First-principles data

Zr₅Co₅Bi₃ (R3m, rhombohedral) | r²SCAN | max. atomic moment: 1.58 Bohr magnetons | magnetization: 0.09 T | abs(P(EF)): 86 % | energy of the lowest non-ferromagnetic order relative to the ferromagnetic state: 13 meV per magnetic atom
Sc₄FeBe (P2/m, monoclinic) | r²SCAN | max. atomic moment: 2.26 Bohr magnetons | magnetization: 0.03 T | abs(P(EF)): 3 % | energy of the lowest non-ferromagnetic order relative to the ferromagnetic state: 12 meV per magnetic atom
GaV₂O₅ (C2/c, monoclinic) | r2SCAN+U | max. atomic moment: 1.42 Bohr magnetons | magnetization: 0.00 T | energy of the lowest non-ferromagnetic order relative to the ferromagnetic state: -8 meV per magnetic atom
ScFe₄Be₈ (I4/mmm, tetragonal) | r²SCAN | max. atomic moment: 2.29 Bohr magnetons | magnetization: 0.72 T | abs(P(EF)): 13 % | energy of the lowest non-ferromagnetic order relative to the ferromagnetic state: 41 meV per magnetic atom
Sc₂VN₃ (C2/m, monoclinic) | r²SCAN | max. atomic moment: 1.20 Bohr magnetons | magnetization: 0.00 T | abs(P(EF)): 0.00 % | energy of the lowest non-ferromagnetic order relative to the ferromagnetic state: -96 meV per magnetic atom
Bi₂VO₄ (I4/mmm, tetragonal) | r2SCAN+U+rVV10 | max. atomic moment: 1.75 Bohr magnetons | magnetization: 0.00 T | abs(P(EF)): 0.00 % | energy of the lowest non-ferromagnetic order relative to the ferromagnetic state: -7 meV per magnetic atom
IrOF4 (I4/m) | r²SCAN | max. atomic moment: 0.85 Bohr magnetons | magnetization: 0.00 T | energy of the lowest non-ferromagnetic order relative to the ferromagnetic state: -123.2 meV per magnetic atom
Mn2Ga2O5 (P63/mmc) | r2SCAN+U | max. atomic moment: 3.95 Bohr magnetons | magnetization: 0.00 T | energy of the lowest non-ferromagnetic order relative to the ferromagnetic state: -140.2 meV per magnetic atom